Simulation summary

| crystal | symmetry | system | functional | M_tot(with vacancy) − M_tot(pristine) [μB] |
|---|---|---|---|---|
| hexagonal MgNi4O5 | No. 194 | neutral vacancy on the nickel sublattice (V_{Ni}) | r2SCAN+U | 0.00 |
| orthorhombic Pt3In2 | No. 51 | neutral vacancy on the platinum sublattice (V_{Pt}) | r2SCAN | 0.00 |
| monoclinic CaAl4O7 | No. 15 | neutral vacancy on the aluminum sublattice (V_{Al}) | r2SCAN | 1 |
| monoclinic Cs2BeSiTe2Se2 | No. 5 | neutral vacancy on the silicon sublattice (V_{Si}) | r2SCAN | 0.00 |